Simulation summary

PdAu3 (10-10) surface (P63/mmc), slab thickness = 9.8 Å; optB86b-vdW; work function φ 5.5 eV
Ir6Al2B (Fm-3m), (111) surface, 13.6 Å film; r2SCAN+rVV10; work function φ 5.5 eV
Pt3Ga (101) surface (I4/mcm), slab thickness = 6.7 Å; rev-vdW-DF2 (remark: doubtful: the cells may differ in a second way, such as a distortion that only some of them made, so their differences needn't come from the stated change); work function φ 5.5 eV
ScPdSi (001) surface (Pnma), slab thickness = 11.2 Å; DFT-r2SCAN; work function φ 3.3 eV
YCuSi (11-20) surface (P63/mmc), slab thickness = 10.2 Å; DFT-HSE06; work function φ 3.9 eV
Pt7Cu4 (010) surface (P-1), slab thickness = 9.2 Å; rMS-RPBEl; work function φ 4.9 eV
GeSi8C (11-20) surface (R3m), slab thickness = 7.4 Å; optB88-vdW; work function φ 5.0 eV
MnFeSn4 (100) surface (I422), slab thickness = 12.9 Å; DFT-PBEsol; work function φ 4.3 eV
ScAu5 (C2/m), (010) surface, 8.1 Å film; HSE12; work function φ 4.4 eV
Ir3ZnGa2 (P4/mmm), (110) surface, 6.4 Å film; DFT-HSE06; work function φ 5.0 eV
Ag9Cu (P4/m), (101) surface, 13.5 Å film; DFT-r2SCAN; work function φ 4.1 eV
WPt8 (I4/mmm), (001) surface, 3.9 Å film; DFT-PBEsol; work function φ 5.7 eV